Simulation summary

| Compound | Symmetry | System | Method | Remark | Result |
|---|---|---|---|---|---|
| Al₄Ni₃ | No. 12 | - | PBE | - | average DOS within approximately ±0.2 eV of the Fermi level 0.513 states/eV per atom |
| GeNa₆Te | No. 187 | - | LAK | - | average DOS within approximately ±0.2 eV of the Fermi level 0.166 states/eV per atom |
| C15 ZrV2 | Fd-3m | +1.2% biaxial strain in the (001) plane | LDA | - | average DOS within approximately ±0.2 eV of the Fermi level 1.723 states/eV per atom; elastic strain energy 1.771 meV per atom; ⟨σ_∥⟩ (tension positive) 1.437 GPa |
| A15 CoV₃ | - | - | LDA | doubtful | average DOS within approximately ±0.2 eV of the Fermi level 0.804 states/eV per atom |
| L12 NiPt₃ | - | - | PBEsol | - | average DOS within approximately ±0.2 eV of the Fermi level 1.586 states/eV per atom; spin polarization near the Fermi level -43.71 %; maximum site-projected spin moment 0.710 μB |
| AlCoRuSn | No. 99 | +2% biaxial strain in the (001) plane, other dimensions held | PBE | - | average DOS within approximately ±0.2 eV of the Fermi level 0.366 states/eV per atom; spin polarization near the Fermi level 7.23 %; maximum site-projected spin moment 0.560 μB; elastic strain energy 12.95 meV per atom; ⟨σ_∥⟩ (tension positive) 6.928 GPa |
| Co₃GeNb₃Si₂ | No. 174 | - | PBE | - | average DOS within approximately ±0.2 eV of the Fermi level 0.878 states/eV per atom |
| AgAu₃Sn₄ | No. 146 | - | PBE | - | average DOS within approximately ±0.2 eV of the Fermi level 0.457 states/eV per atom |